compound  space group  case  functional  result
CaPdPtGe₂  I-4m2  -  HSE06 hybrid DFT  density of states within about 0.4 eV of the Fermi level 0.401 states/eV per atom
ZrPd9Au2  P4/mmm  -  DFT-LDA  density of states within about 0.4 eV of the Fermi level 0.887 states/eV per atom
Ti2W3C2N3  P3m1  neutral N vacancy (site 3 of 3), 40-atom cell  r2SCAN meta-GGA  density of states within about 0.4 eV of the Fermi level 0.355 states/eV per atom; spin polarisation near the Fermi level -3.34 %; largest spin moment on one atom 0.570 μB
Pt₇NiSi₈  Pm  Au-for-Pt substitution (Au(Pt)) (site 7 of 7), substituted fraction x = 1/14  MS0  density of states within about 0.4 eV of the Fermi level 0.277 states/eV per atom
La10Ge3As3  P31m  neutral La vacancy (next to 3 As, 3 Ge and 8 La), 48-atom cell  DFT-LDA  density of states within about 0.4 eV of the Fermi level 0.939 states/eV per atom
TaRuNi₄  F-43m  Rh-for-Ru substitution (Rh(Ru)), substituted fraction x = 1/4  DFT (PBEsol)  density of states within about 0.4 eV of the Fermi level 1.253 states/eV per atom; spin polarisation near the Fermi level -7.30 %; net spin moment of the cell 2.907 μB; largest spin moment on one atom 0.218 μB
Cs₂Cd₂AsBi  P4mm  -  r2SCAN+SOC  density of states within about 0.4 eV of the Fermi level 0.082 states/eV per atom
La2Au4Ga3Sb  P-4m2  neutral Ga interstitial, 30-atom cell  BEEF-vdW  density of states within about 0.4 eV of the Fermi level 0.479 states/eV per atom